DFT results

r2SCAN (VASP, unrelaxed) run on Sn for Si in plane 2 (site 2, with 4 Si as neighbours) at a contact of amorphous Ti0.33Si0.67 on Si, sample 4 finished: impurity segregation energy from the bulk = -0.04 eV, change in electron Schottky barrier height = -0.013 eV
r2SCAN (our DFT code, unrelaxed, k points: 4) run on As for Si in the film (site 8, with 6 Ti and 2 Si as neighbours) at a contact of amorphous Ti0.62Si0.38 on Si, sample 1 finished: impurity segregation energy from the bulk = -0.64 eV, change in electron Schottky barrier height = -0.034 eV
HSE06 + SOC run on P-for-Ge substitution on the amorphous side of the Ti0.33(Si,Ge)0.67/Si0.5Ge0.5 junction (sample 4, site 5, local environment: 3 Ti, 2 Ge, 1 Si) finished: impurity segregation energy from the bulk = -1.42 eV, change in electron Schottky barrier height = -0.071 eV
HSE06 + SOC run on a-Co0.50Si0.50/Si (contact sample 1, dopant: P_Si, plane 4, site 1, NN: 4 Si) finished: impurity segregation energy from the bulk = -0.83 eV, change in electron Schottky barrier height = -0.660 eV
HSE06 + SOC run on P for Si in plane 3 (site 4, with 4 Si as neighbours) at a contact of amorphous Ti0.50Si0.50 on Si, sample 26 finished: impurity segregation energy from the bulk = -0.31 eV, change in electron Schottky barrier height = -0.287 eV
HSE06 + SOC run on As_Si at the a-Ti0.50(Si,Ge)0.50/Si0.5Ge0.5 contact (sample 15, plane 1, site 1, neighbours: 3 Ge, 1 Si) finished: impurity segregation energy from the bulk = -1.01 eV, change in electron Schottky barrier height = -0.420 eV
HSE06 + SOC run on Se-on-Si defect in atomic layer 4 (site 6, next to 4 Si atoms) of the Si/amorphous Ti0.50Si0.50 junction, wide sample 8 finished: impurity segregation energy from the bulk = -1.52 eV, change in electron Schottky barrier height = -0.446 eV
HSE06 (VASP, unrelaxed) run on substitutional Se on Ge site 3 (4 Ti and 3 Si neighbors) in the amorphous Ti0.50(Si,Ge)0.50 contact film on Si0.5Ge0.5 (wide sample 3) finished: impurity segregation energy from the bulk = -1.53 eV, change in electron Schottky barrier height = -0.049 eV